Simulation summary

With r²SCAN, we obtain for Ba3Ti3O6(BO3)2 in P31m an E_form of -3.22 eV/atom.
With r²SCAN, we obtain for MgGaAsS in R3m an E_form of -0.97 eV/atom.
Calculations on intermetallic Li3NiIr5Zn in Amm2 with r²SCAN yield an E_form of -0.14 eV/atom.
Calculations on Y4ON3 in Pm-3m with r²SCAN yield an E_form of -2.30 eV/atom.
Calculations on m-LaNbO4 with r²SCAN yield an E_form of -3.44 eV/atom.
Calculations on the tantalum molybdenum oxide TaMo2O6 in P4_2nm with r2SCAN+U yield an E_form of -2.48 eV/atom.
Calculations on the potassium cadmium titanium selenide K2CdTiSe4 in I-42m with r2SCANh yield an E_form of -1.29 eV/atom.
With r2SCAN+U, we obtain for BaV4O9 in P2/c an E_form of -2.67 eV/atom.
With HSE06, we obtain for La2Be2GeO7 in P-42_1m an E_form of -2.97 eV/atom.
With r²SCAN, we obtain for HfRu3C in Pm-3m an E_form of -0.40 eV/atom.
With r²SCAN, we obtain for beta-MnNi an E_form of -0.29 eV/atom.
Calculations on intermetallic KAlSn5 in P3_121 with r2SCAN+rVV10 yield an E_form of -0.11 eV/atom.